According to DFT (PBEsol), Pb substituting for Al in Zr5AlSn3 in P63/mcm (1 in 4) has an energy of substitution of 0.76 eV. At the PET-OMat-S (machine-learned potential) level, platinum telluride (Pt₈Te) in I4/mmm shows a Voigt–Reuss–Hill shear modulus of 25.84 GPa, a Young's modulus E in the Hill approximation of 74.38 GPa, an elastic modulus C11 of 276.3 GPa, an elastic modulus C12 of 147.7 GPa, an elastic modulus C13 of 193.7 GPa and an elastic modulus C33 of 224.1 GPa.